crystal; system; method; remark; bond cleavage energy at 0 K [eV]
gas-phase dissociation B(vinyl)Cl2 → B(vinyl)Cl + Cl; -; ωB97M-V//ωB97X-D3(BJ); not checked against measurements; 5.30
the gas-phase dissociation ZnO → Zn + O; -; r2SCAN-D4//ωB97X-D3(BJ); "not checked against measurements; the neutral has a lower form"; 1.46
reaction GeCl(NH2)(g) → Ge(NH2)(g) + Cl(g); -; r2SCAN-D4//ωB97X-D3(BJ); not checked against measurements; 4.20
the gas-phase dissociation SiF3(NEtMe) → SiF2(NEtMe) + F; -; CCSD(T)//ωB97X-D3(BJ); not checked against measurements; 7.05
reaction SiH2FBr(g) → SiHFBr(g) + H(g); -; PBE0-D3(BJ)//ωB97X-D3(BJ); not checked against measurements; 3.72
the gas-phase dissociation MoCl5 → MoCl4 + Cl; -; CCSD(T)//ωB97X-D3(BJ); "not checked against measurements; some of this molecule's thresholds have a large triples correction"; 1.85
the gas-phase dissociation Sn(iPr)(NMe2) → Sn(iPr) + NMe2; -; B2GP-PLYP-D3(BJ)//ωB97X-D3(BJ); not checked against measurements; 2.79
gas-phase dissociation AlH(nPr) → Al(nPr) + H; -; CCSD(T)//ωB97X-D3(BJ); not checked against measurements; 1.98
the gas-phase dissociation NiClBr → NiCl + Br; -; r2SCAN-D4//ωB97X-D3(BJ); not checked against measurements; 3.76
reaction RuF2(CO)2(g) → RuF2(CO)(g) + CO(g); -; ωB97M-V//ωB97X-D3(BJ); "not checked against measurements; a ground state's spin is unsure"; 1.08
reaction Ti(NH2)3(g) → Ti(NH2)2(g) + NH2(g); -; ωB97M-V//ωB97X-D3(BJ); not checked against measurements; 4.07
gas-phase dissociation GeH3(OtBu) → GeH3 + OtBu; -; B2GP-PLYP-D3(BJ)//ωB97X-D3(BJ); not checked against measurements; 3.83
gas-phase dissociation Cu(OMe)2 → Cu(OMe) + OCH3; -; r2SCAN-D4//ωB97X-D3(BJ); "not checked against measurements; the double hybrid and the other functionals disagree"; 3.02
the gas-phase dissociation InHCl → InCl + H; -; CCSD(T)//ωB97X-D3(BJ); not checked against measurements; 0.72
reaction BFBr2(g) → BBr2(g) + F(g); -; r2SCAN-D4//ωB97X-D3(BJ); not checked against measurements; 6.84
gas-phase dissociation Mo(Me-amd)2 → Mo(Me-amd) + Me-amd; Me-amd: N,N'-dimethylacetamidinato; PBE0-D3(BJ)//ωB97X-D3(BJ); not checked against measurements; 4.73